Simulation summary

HSE06-D3(BJ)//r2SCAN+rVV10 gives tricarbonyl(trimethylenemethane)ruthenium adsorbed on a full inhibitor layer of methanesulfonic acid (bound by MeSO3H + OH* → CH3SO3* + H2O; 3.4 per nm²) on OH-terminated amorphous SiO2 (4.1 OH nm⁻²) (slab cell with a surface area of 1.45 nm²) (remark: not checked against measurements; one patch of a glass that a learned potential made; the slab has a lower form) a molecular ΔE_ads (negative for binding) of -0.68 eV.
r2SCAN+rVV10 predicts that 1,3-diisopropylimidazol-2-ylidene adsorbed on bare Mo(110) surface (slab cell with a surface area of 1.12 nm²) has a molecular ΔE_ads (negative for binding) of -3.86 eV.
optB88-vdW//r2SCAN+rVV10 gives bis(ethylcyclopentadienyl)ruthenium adsorbed on a full inhibitor layer of bis(dimethylamino)dimethylsilane (bound by SiMe2(NMe2)2 + H* → SiC4H12N* + C2H7N; 2.0 per nm²), less one molecule per cell, on OH-terminated amorphous TiO2 (4.1 OH nm⁻²) (slab cell with a surface area of 1.46 nm²) (remark: not checked against measurements; one patch of a glass that a learned potential made) a molecular ΔE_ads (negative for binding) of -1.27 eV.
HSE06-D3(BJ)//r2SCAN+rVV10 gives SiH4 adsorbed on amorphous Al2O3 with 7.2 OH per nm² (1.11 nm² cell) (remark: not checked against measurements; includes a surface proton's move; one patch of a glass that a learned potential made; the slab has a lower form) a molecular ΔE_ads (negative for binding) of -0.53 eV.